Simulation summary

MACE-MPA-0 (machine-learned potential) gives zirconium platinum boride (ZrPt3B) in Pm-3m, #221 (remark: without LO-TO splitting) a highest phonon wavenumber at q = 0 (without LO–TO splitting) of 488 1/cm.
PBEsol predicts that LuZnPO in R-3m, #166 (remark: without LO-TO splitting) has a highest phonon wavenumber at q = 0 (without LO–TO splitting) of 479 1/cm.
PBEsol predicts that In5AlAs3Bi3 in P3m1 (remark: without LO-TO splitting) has a highest phonon wavenumber at q = 0 (without LO–TO splitting) of 334 1/cm.
PBEsol predicts that magnesium tungsten fluoride (MgWF6) in Fm-3m, #225 (remark: without LO-TO splitting) has a highest phonon wavenumber at q = 0 (without LO–TO splitting) of 685 1/cm.
r2SCAN gives zirconium nickel arsenide (ZrNi2As2) in I4/mmm, #139 (remark: without LO-TO splitting) a highest phonon wavenumber at q = 0 (without LO–TO splitting) of 274 1/cm.
r2SCAN+D4 predicts that Sr2Zn2OSe2F2 in I4/mmm (remark: without LO-TO splitting) has a highest phonon wavenumber at q = 0 (without LO–TO splitting) of 425 1/cm.
PBEsol predicts that MgGaTlSe2Te2 in C2, #5 (+3% [001]/[010] shear strain) (remark: without LO-TO splitting) has a highest phonon wavenumber at q = 0 (without LO–TO splitting) of 257 1/cm.
PBEsol predicts that Ag6As2O6SeS in R3, #146 (remark: without LO-TO splitting) has a highest phonon wavenumber at q = 0 (without LO–TO splitting) of 1009 1/cm.